Computed values

Ta₂Nb₂PN₃ [#5] was studied in DFT (PBE) (remark: doubtful: it includes the strain energy of another functional's geometry), where its alloy formation enthalpy from the Imm2 parent compounds TaNbP₂ and TaNbN₂ equals 251.4 meV per atom.